With PET-OMat-S (machine-learned potential), we obtain for GaB4P5 [Cm] (+1.2% biaxial strain in the (001) plane) an energy relative to the unstrained cell of 3.452 meV/atom and a mean in-plane stress, positive in tension of 3.424 GPa.

With PET-OMAD-S+D3(BJ) (machine-learned potential), we obtain for a two-dimensional crystal of Sb3GaSe4Te2 (+3% biaxial strain in its plane) an energy relative to the unstrained cell of 6.643 meV/atom and a mean in-plane stress, positive in tension of 1.135 N/m.

With PBE+D3(BJ), we obtain for ordered Mg0.5Zn0.5Cl2 [C2/m] (+1.2% biaxial strain in the (100) plane) an energy relative to the unstrained cell of 1.476 meV/atom and a mean in-plane stress, positive in tension of 1.058 GPa.

Calculations on ZrSi2 [Cmcm] (+1% biaxial strain in the (001) plane) with SevenNet-l3i5 (machine-learned potential) yield an energy relative to the unstrained cell of 2.070 meV/atom and a mean in-plane stress, positive in tension of 1.939 GPa.

Calculations on GaIn3PSb3 [Pmm2] (+0.75% biaxial strain in the (001) plane) with PBEsol+D3 yield an energy relative to the unstrained cell of 0.766 meV/atom and a mean in-plane stress, positive in tension of 0.521 GPa.

Calculations on SnGeSeTe [R3m] (+3% uniaxial strain along [0001]) with DFT (PBE) yield an energy relative to the unstrained cell of 1.960 meV/atom and a uniaxial stress, positive in tension of 0.726 GPa.

With DFT (PBE), we obtain for cubic ZrBaO3 [Pm-3m] (+1% biaxial strain in the (111) plane) an energy relative to the unstrained cell of 2.419 meV/atom and a mean in-plane stress, positive in tension of 2.804 GPa.

Calculations on ordered Sc0.75Ga0.25N [P4/mmm] (+1.2% shear strain between [100] and [001]) with DFT (r2SCAN) yield an energy relative to the unstrained cell of 0.842 meV/atom and a shear stress of 2.054 GPa.

Calculations on P2Se5 [Fdd2] (+1.2% biaxial strain in the (100) plane) with optB88-vdW yield an energy relative to the unstrained cell of 0.572 meV/atom and a mean in-plane stress, positive in tension of 0.239 GPa.

Calculations on TiZrGe [Cmcm] (+2.4% biaxial strain in the (001) plane, other dimensions held) with PET-MAD-S 1.6 (machine-learned potential) yield an energy relative to the unstrained cell of 16.69 meV/atom and a mean in-plane stress, positive in tension of 5.805 GPa.

With PET-OMat-S (machine-learned potential), we obtain for Heusler Ni2MnGe [Fm-3m] (-3% uniaxial strain along [001]) an energy relative to the unstrained cell of -0.481 meV/atom and a uniaxial stress, positive in tension of 0.322 GPa.

Calculations on ordered Sn0.5Si0.5O2 [Cmmm] (+2% biaxial strain in the (010) plane) with DFT (PBE) yield an energy relative to the unstrained cell of 15.74 meV/atom and a mean in-plane stress, positive in tension of 12.17 GPa.

With DFT (r2SCAN), we obtain for zincblende GaSb [F-43m] (-2% biaxial strain in the (001) plane) an energy relative to the unstrained cell of 7.464 meV/atom and a mean in-plane stress, positive in tension of -2.015 GPa.

With PET-OMat-S+D3(BJ) (machine-learned potential), we obtain for wurtzite BP (+2% biaxial strain in the (0001) plane, other dimensions held) an energy relative to the unstrained cell of 12.74 meV/atom and a mean in-plane stress, positive in tension of 8.589 GPa.

With PET-OMAD-S (machine-learned potential), we obtain for InPt2P [Pmn21] (+2% uniaxial strain along [001], other dimensions held) an energy relative to the unstrained cell of 5.086 meV/atom and a uniaxial stress, positive in tension of 4.716 GPa.

Calculations on WSiC2 [P3m1] (+1% biaxial strain in the (0001) plane, other dimensions held) with PET-OMat-S (machine-learned potential) yield an energy relative to the unstrained cell of 3.358 meV/atom and a mean in-plane stress, positive in tension of 4.519 GPa.

With PBE+D3(BJ), we obtain for W4S3Se5 [P3m1] (+3% biaxial strain in the (0001) plane) an energy relative to the unstrained cell of 25.18 meV/atom and a mean in-plane stress, positive in tension of 6.965 GPa.

Calculations on shandite-type Sn2Ni3S2 (-0.5% biaxial strain in the (10-10) plane) with PET-OMat-S (machine-learned potential) yield an energy relative to the unstrained cell of 0.328 meV/atom and a mean in-plane stress, positive in tension of -0.648 GPa.

With GFN1-xTB (tight binding), we obtain for Al6Ga2P7N [Cm] (+4.5% shear strain between [001] and [010]) an energy relative to the unstrained cell of 4.007 meV/atom and a shear stress of 1.390 GPa.

With DFT (r2SCAN), we obtain for SnSi5 [P21/m] (-2% biaxial strain in the (001) plane) an energy relative to the unstrained cell of 10.55 meV/atom and a mean in-plane stress, positive in tension of -3.883 GPa.

With PBE+D3, we obtain for Sn2ZnMgO6 [R3] (-1% biaxial strain in the (0001) plane) an energy relative to the unstrained cell of 2.513 meV/atom and a mean in-plane stress, positive in tension of -3.396 GPa.

Calculations on Ti4VCrC4 [C2/m] (-1.2% biaxial strain in the (001) plane) with SevenNet-0 (machine-learned potential) yield an energy relative to the unstrained cell of 3.963 meV/atom and a mean in-plane stress, positive in tension of -4.699 GPa.

Calculations on ZrMo2O8 [P-3m1] (+1.5% biaxial strain in the (0001) plane) with PBE+D3(BJ) yield an energy relative to the unstrained cell of 2.645 meV/atom and a mean in-plane stress, positive in tension of 1.502 GPa.

With PET-MAD-S 1.6 (machine-learned potential), we obtain for TaZrHfO6 [P3m1] (+2.25% shear strain between [11-20] and [0001]) an energy relative to the unstrained cell of 3.192 meV/atom and a shear stress of 4.284 GPa.